PuCa3Te4 (P4/mmm, no. 123); r2SCAN+rVV10; electrons per atom (filled shells, Pu 6d): 2.1; electrons per atom (filled shells, Pu 5f): 5.7; band centre from the Fermi level (filled shells, Pu 5f): -0.63 eV; electrons per atom (filled shells, Te 5s): 1.7; band centre from the Fermi level (filled shells, Te 5s): -11.98 eV; electrons per atom (filled shells, Te 5p): 5.1
Sm2Co5Ga2 (R-3m); DFT (r2SCAN); electrons per atom (filled shells, Sm 5d): 2.4; band centre from the Fermi level (filled shells, Sm 5d): -2.34 eV; electrons per atom (filled shells, Co 3d): 7.8; band centre from the Fermi level (filled shells, Co 3d): -2.14 eV; electrons per atom (filled shells, Ga 4s): 1.2; band centre from the Fermi level (filled shells, Ga 4s): -7.03 eV
Ag3MgCa4 (P4/mmm, no. 123); DFT (r2SCAN); electrons per atom (filled shells, Ag 4d): 9.9; band centre from the Fermi level (filled shells, Ag 4d): -4.89 eV
VMgI6 (R-3m, no. 166); r2SCAN+U+rVV10; electrons per atom (filled shells, V 3d): 3.6; band centre from the valence band top (filled shells, V 3d): -2.32 eV; electrons per atom (filled shells, I 5p): 5.4; band centre from the valence band top (filled shells, I 5p): -1.65 eV
Al8Cu4Lu (I4/mmm, no. 139); DFT (r2SCAN); electrons per atom (filled shells, Lu 5d): 2.6; band centre from the Fermi level (filled shells, Lu 5d): -2.95 eV; electrons per atom (filled shells, Lu 4f): 14; band centre from the Fermi level (filled shells, Lu 4f): -5.32 eV; electrons per atom (filled shells, Cu 3d): 9.7; band centre from the Fermi level (filled shells, Cu 3d): -4.47 eV
Sc3PtC4 (Immm); DFT (r2SCAN); electrons per atom (filled shells, Sc 3d): 1.8; band centre from the Fermi level (filled shells, Sc 3d): -3.37 eV; electrons per atom (filled shells, Pt 5d): 8.5; band centre from the Fermi level (filled shells, Pt 5d): -5.04 eV; electrons per atom (filled shells, C 2p): 3.4; band centre from the Fermi level (filled shells, C 2p): -4.88 eV
Ga12FeDy4 (Im-3m, no. 229); DFT (r2SCAN); electrons per atom (filled shells, Dy 5d): 2.4; band centre from the Fermi level (filled shells, Dy 5d): -2.82 eV; electrons per atom (filled shells, Fe 3d): 6.7; band centre from the Fermi level (filled shells, Fe 3d): -2.70 eV; electrons per atom (filled shells, Ga 4s): 1.1; band centre from the Fermi level (filled shells, Ga 4s): -6.40 eV
Ti2MnTe6 (P-3m1, no. 164); r2SCAN+rVV10; electrons per atom (filled shells, Mn 3d): 5.5; band centre from the Fermi level (filled shells, Mn 3d): -3.61 eV; electrons per atom (filled shells, Ti 3d): 2.8; band centre from the Fermi level (filled shells, Ti 3d): -2.39 eV; electrons per atom (filled shells, Te 5s): 1.9; band centre from the Fermi level (filled shells, Te 5s): -11.32 eV
WCoO3F2 (Cmcm, no. 63); r2SCAN+U; electrons per atom (filled shells, F 2p): 5.7; band centre from the valence band top (filled shells, F 2p): -3.79 eV
Cs3VO3Se (P21/m); r2SCAN+rVV10; electrons per atom (filled shells, Cs 5p): 5.9; band centre from the valence band top (filled shells, Cs 5p): -7.51 eV; electrons per atom (filled shells, V 3d): 3.1; band centre from the valence band top (filled shells, V 3d): -3.10 eV; electrons per atom (filled shells, O 2p): 4.9; band centre from the valence band top (filled shells, O 2p): -2.39 eV
IrNiNaO4 (Imma, no. 74); r2SCAN+U; electrons per atom (filled shells, Ni 3d): 8.2; band centre from the valence band top (filled shells, Ni 3d): -3.19 eV; electrons per atom (filled shells, Ir 5d): 6.4; band centre from the valence band top (filled shells, Ir 5d): -3.87 eV; electrons per atom (filled shells, O 2p): 5.0; band centre from the valence band top (filled shells, O 2p): -3.71 eV
C24H40CoN2Si2 (P-1, no. 2); r2SCAN+rVV10; electrons per atom (filled shells, Si 3p): 1.5; band centre from the valence band top (filled shells, Si 3p): -4.87 eV; electrons per atom (filled shells, C 2p): 3.1; band centre from the valence band top (filled shells, C 2p): -6.31 eV